DFT results

Task: estimate the HSE06 on r2SCAN geometries result for an O atom (neighbours In at 2.19 Å (which has 5 O), In at 2.19 Å (6 O), In at 2.23 Å (4 O), In at 2.38 Å (6 O); 2.92 Å from the defect) at an O vacancy (charge +1; the missing O was bonded to 4 In; nearest metals In at 1.9 Å, In at 2.1 Å, In at 2.4 Å, In at 2.9 Å and In at 3.7 Å) in non-crystalline In-Zn oxide of metal composition In:Zn = 5:1 (remark: not checked against measurements; a learned potential made the glass; it may ionize in a larger cell; this form is never the stable one in HSE06).
Answer: isotropic component of the ¹⁷O hyperfine tensor -88.0 MHz, smallest-magnitude principal value of the ¹⁷O hyperfine tensor -76.0 MHz, principal ¹⁷O hyperfine coupling constant of intermediate magnitude -76.0 MHz and ¹⁷O hyperfine principal value (largest in magnitude) -112 MHz

Task: estimate the HSE06 on r2SCAN geometries result for an O atom (neighbours Ga at 1.85 Å (which has 3 O), Ga at 1.91 Å (5 O), Zn at 1.95 Å (4 O); 2.86 Å from the defect) at an O vacancy (charge +1; the missing O was bonded to 3 Ga; nearest metals Ga at 1.7 Å, Ga at 1.8 Å, Ga at 2.3 Å, Ga at 3.4 Å and Ga at 3.4 Å) in amorphous Ga-Zn oxide (Ga:Zn = 5:1) (remark: not checked against measurements; a learned potential made the glass; this form is never the stable one in HSE06).
Answer: isotropic component of the ¹⁷O hyperfine tensor -58.4 MHz, smallest-magnitude principal value of the ¹⁷O hyperfine tensor -44.0 MHz, principal ¹⁷O hyperfine coupling constant of intermediate magnitude -44.8 MHz and ¹⁷O hyperfine principal value (largest in magnitude) -86.4 MHz

Task: estimate the r²SCAN result for an O atom (neighbours Ga at 1.85 Å (which has 4 O), Ga at 1.94 Å (4 O), Ga at 1.98 Å (5 O); 3.49 Å from the defect) at an O vacancy (charge +1; the missing O was bonded to 3 Ga; nearest metals Ga at 1.9 Å, Ga at 2.3 Å, Ga at 2.9 Å, Ga at 3.2 Å and Ga at 3.5 Å) in amorphous Ga2O3 (a-Ga2O3) (remark: not checked against measurements; a learned potential made the glass; this form is never the stable one in HSE06).
Answer: isotropic component of the ¹⁷O hyperfine tensor -49.2 MHz, smallest-magnitude principal value of the ¹⁷O hyperfine tensor -39.7 MHz, principal ¹⁷O hyperfine coupling constant of intermediate magnitude -39.9 MHz and ¹⁷O hyperfine principal value (largest in magnitude) -67.9 MHz

Task: estimate the r²SCAN result for an O atom (neighbours Zn at 1.89 Å (which has 4 O), Zn at 1.98 Å (4 O), Ga at 2.01 Å (4 O), Zn at 2.12 Å (4 O); 2.99 Å from the defect) at an O vacancy (charge +1; the missing O was bonded to 1 Ga and 3 Zn; nearest metals Ga at 2.0 Å, Zn at 2.1 Å, Zn at 2.3 Å, Zn at 2.4 Å and Zn at 3.5 Å) in non-crystalline Ga-Zn oxide of metal composition Ga:Zn = 1:2 (remark: not checked against measurements; a learned potential made the glass; this form is never the stable one in HSE06).
Answer: isotropic component of the ¹⁷O hyperfine tensor -63.3 MHz, smallest-magnitude principal value of the ¹⁷O hyperfine tensor -56.1 MHz, principal ¹⁷O hyperfine coupling constant of intermediate magnitude -56.2 MHz and ¹⁷O hyperfine principal value (largest in magnitude) -77.8 MHz

Q: What does LAK on r2SCAN geometries give for an O atom (neighbours Zn at 2.03 Å (which has 4 O), Zn at 2.05 Å (4 O), In at 2.16 Å (5 O), In at 2.26 Å (5 O); 2.39 Å from the defect) at interstitial H (charge 0; as H on metal; nearest metals Zn at 1.7 Å, Zn at 1.8 Å, In at 3.0 Å, Zn at 3.1 Å and Ga at 3.5 Å) in reduced-density amorphous InGaZnO4 (ρ = 5.24 g cm⁻³) (remark: a learned potential made the glass; the structure isn't a minimum in HSE06; this form is never the stable one in HSE06)?
A: The isotropic component of the ¹⁷O hyperfine tensor is -45.1 MHz, the smallest-magnitude principal value of the ¹⁷O hyperfine tensor is -22.8 MHz, the principal ¹⁷O hyperfine coupling constant of intermediate magnitude is -23.3 MHz and the ¹⁷O hyperfine principal value (largest in magnitude) is -89.3 MHz.

Q: What does HSE06 on r2SCAN geometries give for an O atom (neighbours Ga at 1.83 Å (which has 2 O), Ga at 1.87 Å (4 O), Ga at 1.90 Å (5 O); 2.84 Å from the defect) at an O vacancy holding one H (charge 0; as H on metal; the missing O was bonded to 2 In and 1 Ga; nearest metals Ga at 1.9 Å, In at 2.0 Å, In at 2.3 Å, Ga at 3.3 Å and Zn at 3.4 Å) in amorphous multicomponent oxide with In, Ga and Zn cations in a mole ratio of 3:2:1 (remark: not checked against measurements; a learned potential made the glass; it may ionize in a larger cell; this form is never the stable one in HSE06)?
A: The isotropic component of the ¹⁷O hyperfine tensor is -60.0 MHz, the smallest-magnitude principal value of the ¹⁷O hyperfine tensor is -46.9 MHz, the principal ¹⁷O hyperfine coupling constant of intermediate magnitude is -47.5 MHz and the ¹⁷O hyperfine principal value (largest in magnitude) is -85.7 MHz.

Q: What does HSE06 on r2SCAN geometries give for an O atom (neighbours Zn at 1.93 Å (which has 3 O), Zn at 1.95 Å (4 O), Zn at 2.00 Å (4 O), Zn at 2.14 Å (5 O); 3.65 Å from the defect) at an O vacancy (charge +1; the missing O was bonded to 5 Zn; nearest metals Zn at 2.2 Å, Zn at 2.2 Å, Zn at 2.3 Å, Zn at 2.4 Å and Zn at 2.7 Å) in amorphous Ga-Zn oxide (Ga:Zn = 1:5) (remark: not checked against measurements; a learned potential made the glass; it may ionize in a larger cell; this form is never the stable one in HSE06)?
A: The isotropic component of the ¹⁷O hyperfine tensor is -39.0 MHz, the smallest-magnitude principal value of the ¹⁷O hyperfine tensor is -30.3 MHz, the principal ¹⁷O hyperfine coupling constant of intermediate magnitude is -30.7 MHz and the ¹⁷O hyperfine principal value (largest in magnitude) is -56.1 MHz.

Task: estimate the r²SCAN result for an O atom (neighbours Zn at 2.01 Å (which has 4 O), In at 2.08 Å (4 O), In at 2.19 Å (6 O), In at 2.20 Å (6 O); 4.0 Å from the defect) at an O vacancy holding one H (charge 0; as H on metal; the missing O was bonded to 1 In and 2 Zn; nearest metals Zn at 1.8 Å, Zn at 2.2 Å, Zn at 2.8 Å, In at 3.0 Å and Zn at 3.3 Å) in amorphous In-Ga-Zn oxide (In:Ga:Zn = 1:1:2) (remark: not checked against measurements; a learned potential made the glass; it may ionize in a larger cell; this form is never the stable one in HSE06).
Answer: isotropic component of the ¹⁷O hyperfine tensor -82.0 MHz, smallest-magnitude principal value of the ¹⁷O hyperfine tensor -72.0 MHz, principal ¹⁷O hyperfine coupling constant of intermediate magnitude -72.0 MHz and ¹⁷O hyperfine principal value (largest in magnitude) -102 MHz

Q: What does LAK on r2SCAN geometries give for an O atom (neighbours Zn at 1.96 Å (which has 3 O), Zn at 1.98 Å (4 O), Zn at 2.05 Å (4 O), Zn at 2.18 Å (4 O); 2.46 Å from the defect) at an O vacancy (charge +1; the missing O was bonded to 4 Zn; nearest metals Zn at 1.9 Å, Zn at 2.1 Å, Zn at 2.3 Å, Zn at 2.4 Å and Zn at 3.4 Å) in non-crystalline In-Zn oxide of metal composition In:Zn = 1:3 (remark: not checked against measurements; a learned potential made the glass; the structure isn't a minimum in HSE06; it may ionize in a larger cell; this form is never the stable one in HSE06)?
A: The isotropic component of the ¹⁷O hyperfine tensor is -70.3 MHz, the smallest-magnitude principal value of the ¹⁷O hyperfine tensor is -62.7 MHz, the principal ¹⁷O hyperfine coupling constant of intermediate magnitude is -63.0 MHz and the ¹⁷O hyperfine principal value (largest in magnitude) is -85.1 MHz.

Task: estimate the LAK on r2SCAN geometries result for an O atom (neighbours Ga at 1.85 Å (which has 3 O), Ga at 1.86 Å (4 O), Zn at 1.99 Å (4 O); 2.88 Å from the defect) at an O vacancy (charge +1; the missing O was bonded to 1 In, 2 Ga and 1 Zn; nearest metals Ga at 1.8 Å, In at 2.4 Å, Ga at 2.4 Å, Zn at 2.4 Å and Ga at 3.5 Å) in amorphous multicomponent oxide with In, Ga and Zn cations in a mole ratio of 1:2:1 (remark: not checked against measurements; a learned potential made the glass; this form is never the stable one in HSE06).
Answer: isotropic component of the ¹⁷O hyperfine tensor -50.7 MHz, smallest-magnitude principal value of the ¹⁷O hyperfine tensor -37.7 MHz, principal ¹⁷O hyperfine coupling constant of intermediate magnitude -38.0 MHz and ¹⁷O hyperfine principal value (largest in magnitude) -76.3 MHz

Task: estimate the HSE06 on r2SCAN geometries result for an O atom (neighbours Zn at 1.93 Å (which has 4 O), Ga at 1.96 Å (6 O), In at 2.16 Å (4 O), Ga at 2.24 Å (5 O); 4.01 Å from the defect) at an O vacancy holding one H (charge 0; as H on metal; the missing O was bonded to 2 In, 1 Ga and 1 Zn; nearest metals Zn at 2.1 Å, In at 2.2 Å, In at 2.2 Å, Ga at 2.2 Å and Zn at 3.4 Å) in amorphous multicomponent oxide with In, Ga and Zn cations in a mole ratio of 2:1:3 (remark: not checked against measurements; a learned potential made the glass; this form is never the stable one in HSE06).
Answer: isotropic component of the ¹⁷O hyperfine tensor -25.0 MHz, smallest-magnitude principal value of the ¹⁷O hyperfine tensor -8.4 MHz, principal ¹⁷O hyperfine coupling constant of intermediate magnitude -8.5 MHz and ¹⁷O hyperfine principal value (largest in magnitude) -58.2 MHz

Q: What does r²SCAN give for an O atom (neighbours Ga at 1.86 Å (which has 3 O), In at 2.20 Å (6 O), In at 2.21 Å (6 O), In at 2.40 Å (6 O); 3.1 Å from the defect) at an O vacancy (charge +1; the missing O was bonded to 1 In and 2 Ga; nearest metals Ga at 1.7 Å, In at 1.9 Å, Ga at 2.6 Å, Ga at 3.3 Å and In at 3.4 Å) in non-crystalline In-Ga oxide of metal composition In:Ga = 1:1 (remark: not checked against measurements; a learned potential made the glass; this form is never the stable one in HSE06)?
A: The isotropic component of the ¹⁷O hyperfine tensor is -23.6 MHz, the smallest-magnitude principal value of the ¹⁷O hyperfine tensor is -16.4 MHz, the principal ¹⁷O hyperfine coupling constant of intermediate magnitude is -16.5 MHz and the ¹⁷O hyperfine principal value (largest in magnitude) is -37.7 MHz.

Q: What does LAK on r2SCAN geometries give for an O atom (neighbours Ga at 1.82 Å (which has 4 O), Ga at 1.84 Å (3 O), Zn at 2.03 Å (4 O); 2.61 Å from the defect) at an O vacancy (charge +1; the missing O was bonded to 2 Ga and 1 Zn; nearest metals Zn at 1.5 Å, Ga at 1.8 Å, Ga at 3.0 Å, Ga at 3.1 Å and Ga at 3.3 Å) in amorphous Ga-Zn oxide (Ga:Zn = 1:1) (remark: not checked against measurements; a learned potential made the glass; this form is never the stable one in HSE06)?
A: The isotropic component of the ¹⁷O hyperfine tensor is -51.6 MHz, the smallest-magnitude principal value of the ¹⁷O hyperfine tensor is -37.4 MHz, the principal ¹⁷O hyperfine coupling constant of intermediate magnitude is -38.0 MHz and the ¹⁷O hyperfine principal value (largest in magnitude) is -79.3 MHz.

Q: What does HSE06 on r2SCAN geometries give for an O atom (neighbours Ga at 1.85 Å (which has 4 O), Ga at 1.88 Å (5 O), In at 2.18 Å (5 O); 2.32 Å from the defect) at interstitial H (charge 0; as H on metal; nearest metals In at 2.2 Å, Ga at 2.7 Å, Ga at 2.9 Å, Zn at 3.0 Å and Zn at 3.0 Å) in amorphous multicomponent oxide with In, Ga and Zn cations in a mole ratio of 1:3:2 (remark: a learned potential made the glass; this form is never the stable one in HSE06)?
A: The isotropic component of the ¹⁷O hyperfine tensor is -24.9 MHz, the smallest-magnitude principal value of the ¹⁷O hyperfine tensor is -12.4 MHz, the principal ¹⁷O hyperfine coupling constant of intermediate magnitude is -12.9 MHz and the ¹⁷O hyperfine principal value (largest in magnitude) is -49.4 MHz.

Q: What does LAK on r2SCAN geometries give for an O atom (neighbours Ga at 1.82 Å (which has 4 O), Ga at 1.85 Å (4 O), Zn at 1.90 Å (3 O); 2.76 Å from the defect) at an O vacancy holding two H (charge +1; as H2; the missing O was bonded to 1 In and 2 Ga; nearest metals Ga at 2.1 Å, In at 2.5 Å, Ga at 2.6 Å, Ga at 2.9 Å and Ga at 3.4 Å) in amorphous multicomponent oxide with In, Ga and Zn cations in a mole ratio of 1:4:1 (remark: not checked against measurements; a learned potential made the glass; this form is never the stable one in HSE06)?
A: The isotropic component of the ¹⁷O hyperfine tensor is -30.7 MHz, the smallest-magnitude principal value of the ¹⁷O hyperfine tensor is -21.7 MHz, the principal ¹⁷O hyperfine coupling constant of intermediate magnitude is -22.0 MHz and the ¹⁷O hyperfine principal value (largest in magnitude) is -48.6 MHz.

Task: estimate the HSE06 on r2SCAN geometries result for an O atom (neighbours In at 2.15 Å (which has 4 O), In at 2.17 Å (6 O), In at 2.17 Å (5 O), In at 2.22 Å (5 O); 3.5 Å from the defect) at an O vacancy (charge +1; the missing O was bonded to 2 In and 1 Zn; nearest metals Zn at 2.0 Å, In at 2.0 Å, In at 2.0 Å, In at 3.6 Å and Zn at 3.6 Å) in non-crystalline In-Zn oxide of metal composition In:Zn = 2:1 (remark: not checked against measurements; a learned potential made the glass; the structure isn't a minimum in HSE06; it may ionize in a larger cell; this form is never the stable one in HSE06).
Answer: isotropic component of the ¹⁷O hyperfine tensor -42.0 MHz, smallest-magnitude principal value of the ¹⁷O hyperfine tensor -33.2 MHz, principal ¹⁷O hyperfine coupling constant of intermediate magnitude -33.4 MHz and ¹⁷O hyperfine principal value (largest in magnitude) -59.4 MHz

Q: What does LAK on r2SCAN geometries give for an O atom (neighbours Zn at 1.96 Å (which has 4 O), Zn at 2.01 Å (4 O), In at 2.09 Å (4 O), In at 2.35 Å (5 O); 2.66 Å from the defect) at an O vacancy (charge +1; the missing O was bonded to 2 In and 2 Zn; nearest metals In at 2.0 Å, Zn at 2.1 Å, In at 2.2 Å, Zn at 2.9 Å and Zn at 3.5 Å) in amorphous In-Zn oxide (In:Zn = 1:2) (remark: not checked against measurements; a learned potential made the glass; it may ionize in a larger cell; this form is never the stable one in HSE06)?
A: The isotropic component of the ¹⁷O hyperfine tensor is -53.2 MHz, the smallest-magnitude principal value of the ¹⁷O hyperfine tensor is -45.7 MHz, the principal ¹⁷O hyperfine coupling constant of intermediate magnitude is -45.8 MHz and the ¹⁷O hyperfine principal value (largest in magnitude) is -68.1 MHz.

Q: What does LAK on r2SCAN geometries give for an O atom (neighbours Ga at 1.84 Å (which has 5 O), Ga at 1.84 Å (3 O), Zn at 2.00 Å (4 O); 2.93 Å from the defect) at an O vacancy (charge +1; the missing O was bonded to 2 Ga and 1 Zn; nearest metals Ga at 1.4 Å, Ga at 1.8 Å, Zn at 2.6 Å, Ga at 3.5 Å and Zn at 3.6 Å) in non-crystalline Ga-Zn oxide of metal composition Ga:Zn = 2:1 (remark: not checked against measurements; a learned potential made the glass; this form is never the stable one in HSE06)?
A: The isotropic component of the ¹⁷O hyperfine tensor is -59.4 MHz, the smallest-magnitude principal value of the ¹⁷O hyperfine tensor is -49.2 MHz, the principal ¹⁷O hyperfine coupling constant of intermediate magnitude is -49.8 MHz and the ¹⁷O hyperfine principal value (largest in magnitude) is -79.2 MHz.

Task: estimate the HSE06 on r2SCAN geometries result for an O atom (neighbours Zn at 2.00 Å (which has 4 O), In at 2.12 Å (5 O), In at 2.16 Å (4 O), Zn at 2.49 Å (5 O); 2.7 Å from the defect) at an O vacancy (charge +1; the missing O was bonded to 3 In and 1 Zn; nearest metals Zn at 1.7 Å, In at 2.1 Å, In at 2.4 Å, In at 2.7 Å and In at 3.4 Å) in amorphous multicomponent oxide with In, Ga and Zn cations in a mole ratio of 3:1:2 (remark: not checked against measurements; a learned potential made the glass; it may ionize in a larger cell; this form is never the stable one in HSE06).
Answer: isotropic component of the ¹⁷O hyperfine tensor -62.1 MHz, smallest-magnitude principal value of the ¹⁷O hyperfine tensor -44.9 MHz, principal ¹⁷O hyperfine coupling constant of intermediate magnitude -45.0 MHz and ¹⁷O hyperfine principal value (largest in magnitude) -96.3 MHz

Q: What does LAK on r2SCAN geometries give for an O atom (neighbours Ga at 1.89 Å (which has 5 O), In at 2.15 Å (4 O), In at 2.22 Å (6 O); 3.09 Å from the defect) at an O vacancy (charge +1; the missing O was bonded to 1 In, 1 Ga and 1 Zn; nearest metals Ga at 1.7 Å, In at 2.0 Å, Zn at 2.3 Å, In at 3.2 Å and Zn at 3.4 Å) in amorphous multicomponent oxide with In, Ga and Zn cations in a mole ratio of 4:2:3 (remark: not checked against measurements; a learned potential made the glass; this form is never the stable one in HSE06)?
A: The isotropic component of the ¹⁷O hyperfine tensor is -51.6 MHz, the smallest-magnitude principal value of the ¹⁷O hyperfine tensor is -35.9 MHz, the principal ¹⁷O hyperfine coupling constant of intermediate magnitude is -36.4 MHz and the ¹⁷O hyperfine principal value (largest in magnitude) is -82.5 MHz.

Task: estimate the LAK on r2SCAN geometries result for an O atom (neighbours Ga at 1.86 Å (which has 4 O), Ga at 1.91 Å (3 O), In at 2.09 Å (6 O); 3.94 Å from the defect) at an O vacancy holding one H (charge 0; as H on metal; the missing O was bonded to 1 In, 1 Ga and 1 Zn; nearest metals In at 1.9 Å, Zn at 2.1 Å, Ga at 2.3 Å, In at 3.3 Å and In at 3.4 Å) in amorphous multicomponent oxide with In, Ga and Zn cations in a mole ratio of 2:3:1 (remark: not checked against measurements; a learned potential made the glass; it may ionize in a larger cell; this form is never the stable one in HSE06).
Answer: isotropic component of the ¹⁷O hyperfine tensor -58.5 MHz, smallest-magnitude principal value of the ¹⁷O hyperfine tensor -49.8 MHz, principal ¹⁷O hyperfine coupling constant of intermediate magnitude -50.0 MHz and ¹⁷O hyperfine principal value (largest in magnitude) -75.6 MHz

Q: What does LAK on r2SCAN geometries give for an O atom (neighbours Zn at 1.95 Å (which has 4 O), Zn at 1.98 Å (4 O), Zn at 2.02 Å (4 O), Zn at 2.03 Å (4 O); 2.31 Å from the defect) at interstitial H (charge 0; as H on metal; nearest metals Zn at 1.7 Å, Zn at 1.7 Å, Zn at 2.4 Å, Zn at 2.7 Å and Zn at 2.8 Å) in amorphous In-Zn oxide (In:Zn = 1:5) (remark: a learned potential made the glass; this form is never the stable one in HSE06)?
A: The isotropic component of the ¹⁷O hyperfine tensor is -51.0 MHz, the smallest-magnitude principal value of the ¹⁷O hyperfine tensor is -25.0 MHz, the principal ¹⁷O hyperfine coupling constant of intermediate magnitude is -25.0 MHz and the ¹⁷O hyperfine principal value (largest in magnitude) is -104 MHz.

Q: What does HSE06 on r2SCAN geometries give for an O atom (neighbours Zn at 2.02 Å (which has 4 O), In at 2.08 Å (4 O), In at 2.11 Å (4 O), In at 2.25 Å (6 O); 2.39 Å from the defect) at an O vacancy (charge +1; the missing O was bonded to 3 In and 1 Zn; nearest metals In at 1.4 Å, In at 2.5 Å, In at 2.6 Å, Zn at 2.6 Å and Zn at 3.6 Å) in amorphous In-Ga-Zn oxide (In:Ga:Zn = 2:1:1) (remark: not checked against measurements; a learned potential made the glass; it may ionize in a larger cell; this form is never the stable one in HSE06)?
A: The isotropic component of the ¹⁷O hyperfine tensor is -106 MHz, the smallest-magnitude principal value of the ¹⁷O hyperfine tensor is -95.0 MHz, the principal ¹⁷O hyperfine coupling constant of intermediate magnitude is -96.0 MHz and the ¹⁷O hyperfine principal value (largest in magnitude) is -128 MHz.

Q: What does HSE06 on r2SCAN geometries give for an O atom (neighbours In at 2.11 Å (which has 4 O), In at 2.18 Å (6 O), In at 2.24 Å (6 O), In at 2.49 Å (7 O); 3.71 Å from the defect) at an O vacancy (charge +1; the missing O was bonded to 4 In; nearest metals In at 2.2 Å, In at 2.3 Å, In at 2.4 Å and In at 2.7 Å) in amorphous In-Ga-Zn oxide (In:Ga:Zn = 10:1:1) (remark: not checked against measurements; a learned potential made the glass; it may ionize in a larger cell; this form is never the stable one in HSE06)?
A: The isotropic component of the ¹⁷O hyperfine tensor is -25.7 MHz, the smallest-magnitude principal value of the ¹⁷O hyperfine tensor is -18.9 MHz, the principal ¹⁷O hyperfine coupling constant of intermediate magnitude is -19.1 MHz and the ¹⁷O hyperfine principal value (largest in magnitude) is -39.1 MHz.

Q: What does HSE06 on r2SCAN geometries give for an O atom (neighbours Ga at 1.83 Å (which has 4 O), Ga at 1.87 Å (3 O), Ga at 1.92 Å (4 O); 3.03 Å from the defect) at an O vacancy (charge +1; the missing O was bonded to 2 In and 2 Ga; nearest metals Ga at 1.8 Å, In at 2.1 Å, In at 2.2 Å, Ga at 2.5 Å and Ga at 3.8 Å) in amorphous In-Ga oxide (In:Ga = 1:2) (remark: not checked against measurements; a learned potential made the glass; this form is never the stable one in HSE06)?
A: The isotropic component of the ¹⁷O hyperfine tensor is -37.0 MHz, the smallest-magnitude principal value of the ¹⁷O hyperfine tensor is -22.2 MHz, the principal ¹⁷O hyperfine coupling constant of intermediate magnitude is -22.6 MHz and the ¹⁷O hyperfine principal value (largest in magnitude) is -66.1 MHz.

Task: estimate the HSE06 on r2SCAN geometries result for an O atom (neighbours Zn at 1.98 Å (which has 4 O), In at 2.18 Å (5 O), In at 2.23 Å (6 O), In at 2.29 Å (5 O); 2.73 Å from the defect) at an O vacancy holding one H (charge 0; as H on metal; the missing O was bonded to 2 In, 1 Ga and 1 Zn; nearest metals In at 2.0 Å, In at 2.0 Å, In at 2.6 Å, In at 3.3 Å and Ga at 3.5 Å) in amorphous In-Ga-Zn oxide (In:Ga:Zn = 5:1:3) (remark: not checked against measurements; a learned potential made the glass; the structure isn't a minimum in HSE06; it may ionize in a larger cell; this form is never the stable one in HSE06).
Answer: isotropic component of the ¹⁷O hyperfine tensor -113 MHz, smallest-magnitude principal value of the ¹⁷O hyperfine tensor -102 MHz, principal ¹⁷O hyperfine coupling constant of intermediate magnitude -103 MHz and ¹⁷O hyperfine principal value (largest in magnitude) -134 MHz

Q: What does HSE06 on r2SCAN geometries give for an O atom (neighbours Ga at 1.90 Å (which has 3 O), Zn at 1.97 Å (4 O), Zn at 2.09 Å (5 O), Zn at 2.20 Å (4 O); 2.43 Å from the defect) at an O vacancy holding one H (charge 0; as H on metal; the missing O was bonded to 1 Ga and 2 Zn; nearest metals Ga at 1.7 Å, Zn at 1.8 Å, Zn at 2.2 Å, Zn at 2.6 Å and Ga at 3.2 Å) in amorphous In-Ga-Zn oxide (In:Ga:Zn = 1:3:6) (remark: not checked against measurements; a learned potential made the glass; this form is never the stable one in HSE06)?
A: The isotropic component of the ¹⁷O hyperfine tensor is -3.6 MHz, the smallest-magnitude principal value of the ¹⁷O hyperfine tensor is 3.2 MHz, the principal ¹⁷O hyperfine coupling constant of intermediate magnitude is 3.3 MHz and the ¹⁷O hyperfine principal value (largest in magnitude) is -17.1 MHz.

Task: estimate the HSE06 on r2SCAN geometries result for an O atom (neighbours Zn at 1.93 Å (which has 3 O), In at 2.06 Å (5 O), Zn at 2.08 Å (4 O); 2.64 Å from the defect) at an O vacancy (charge +1; the missing O was bonded to 3 In and 1 Zn; nearest metals Zn at 1.8 Å, In at 2.1 Å, In at 2.1 Å, In at 2.9 Å and In at 3.1 Å) in non-crystalline In-Zn oxide of metal composition In:Zn = 1:1 (remark: not checked against measurements; a learned potential made the glass; it may ionize in a larger cell; this form is never the stable one in HSE06).
Answer: isotropic component of the ¹⁷O hyperfine tensor -28.9 MHz, smallest-magnitude principal value of the ¹⁷O hyperfine tensor -15.1 MHz, principal ¹⁷O hyperfine coupling constant of intermediate magnitude -15.5 MHz and ¹⁷O hyperfine principal value (largest in magnitude) -55.9 MHz

Task: estimate the LAK on r2SCAN geometries result for an O atom (neighbours Zn at 1.95 Å (which has 4 O), Zn at 2.07 Å (3 O), In at 2.24 Å (5 O), In at 2.30 Å (6 O); 2.66 Å from the defect) at an O vacancy holding one H (charge 0; as H on metal; the missing O was bonded to 1 In and 3 Zn; nearest metals Zn at 1.9 Å, Zn at 2.0 Å, In at 2.2 Å, Zn at 2.2 Å and Zn at 3.1 Å) in amorphous In-Ga-Zn oxide (In:Ga:Zn = 5:1:6) (remark: not checked against measurements; a learned potential made the glass; it may ionize in a larger cell; this form is never the stable one in HSE06).
Answer: isotropic component of the ¹⁷O hyperfine tensor -43.3 MHz, smallest-magnitude principal value of the ¹⁷O hyperfine tensor -37.8 MHz, principal ¹⁷O hyperfine coupling constant of intermediate magnitude -38.4 MHz and ¹⁷O hyperfine principal value (largest in magnitude) -53.6 MHz

Q: What does LAK on r2SCAN geometries give for an O atom (neighbours Zn at 1.88 Å (which has 4 O), In at 2.06 Å (3 O), In at 2.14 Å (5 O); 2.91 Å from the defect) at an O vacancy holding one H (charge 0; as H on metal; the missing O was bonded to 2 In and 2 Zn; nearest metals In at 1.9 Å, In at 2.2 Å, Zn at 2.3 Å, Zn at 2.5 Å and In at 3.5 Å) in amorphous multicomponent oxide with In, Ga and Zn cations in a mole ratio of 1:1:4 (remark: not checked against measurements; a learned potential made the glass; it may ionize in a larger cell; this form is never the stable one in HSE06)?
A: The isotropic component of the ¹⁷O hyperfine tensor is -63.2 MHz, the smallest-magnitude principal value of the ¹⁷O hyperfine tensor is -51.4 MHz, the principal ¹⁷O hyperfine coupling constant of intermediate magnitude is -51.7 MHz and the ¹⁷O hyperfine principal value (largest in magnitude) is -86.6 MHz.